Calculated properties

| Formula | Space group | System | Method | Remark | Result |
|---|---|---|---|---|---|
| Nb4Co3Ni5 | Amm2 | - | r²SCAN | - | electronic density of states near the Fermi level (within about 0.4 eV) 1.222 states/eV per atom; spin polarization around the Fermi energy -2.27 %; largest local spin magnetic moment μ$_{spin}$ 1.417 Bohr magnetons |
| BeAs2 | C2/c | - | GW (G0W0 from PBE) | - | theoretical widest band gap in the vicinity of the Fermi level 0.929 eV; theoretical gap between the highest occupied and lowest unoccupied levels 0.929 eV |
| Mo$_{2}$Ta$_{2}$W | Fmm2, No. 42 | (010) facet, 9.1 Å film | LDA | doubtful: it includes the strain energy of another functional's geometry | surface formation energy 3.06 J m-2 |
| GeNi$_{6}$Ti | P4/mmm, No. 123 | - | HSE06 | - | electronic density of states near the Fermi level (within about 0.4 eV) 0.263 states/eV per atom |